First-principles data

## cubic Mn<sub>12</sub>Ru<sub>17</sub> [I-43m, cubic]
DFT-r2SCAN results
density: 10.21 g/cm³
energy above competing phases: 152 meV/atom
cohesive energy: 4.98 eV/atom
states at Fermi level: 0.90 per eV per atom